First-principles data

Li4Ba4Bi3Sb [I4mm]; vdW-DF2 (remark: doubtful: it includes the strain energy of another functional's geometry); energy of mixing from LiBaBi and LiBaSb in the P4/nmm structure: 0.948 meV/atom